Computed values

Crystal  Space group  Method  Calculated band gap [eV]
CsYTi2O6  P4/mmm  hybrid DFT (HSE06)  4.28